Task: estimate the PBEsol result for TaMoRhPt in Pmmm.
Answer: bulk modulus 287 GPa

Task: estimate the PBEsol result for AgCu2Ti in I-4m2.
Answer: bulk modulus 147 GPa

Q: What does PBEsol give for trigonal Ga2Pt3Mn in P-3m1, no. 164 (remark: not the ground state)?
A: The bulk modulus is 189 GPa.

Q: What does PBEsol give for tetragonal magnesium orthogermanate (Mg2GeO4) in I-42d, no. 122?
A: The bulk modulus is 68 GPa.
Measurements on Mg2GeO4 (olivine, Pnma) find a bulk modulus of 120 GPa (single crystal, 298 K, adiabatic).